Q: What does r²SCAN+rVV10 give for amorphous P10Te90 (remark: a learned potential made the glass; this method failed its lab check; its conductivities tend to be low)?
A: The kAF (T = 100 K) is 0.142 W/m-K, the kAF (T = 150 K) is 0.146 W/m-K, the kAF (T = 200 K) is 0.148 W/m-K, the kAF (T = 250 K) is 0.149 W/m-K, the kAF (T = 400 K) is 0.150 W/m-K and the kAF (T = 500 K) is 0.150 W/m-K.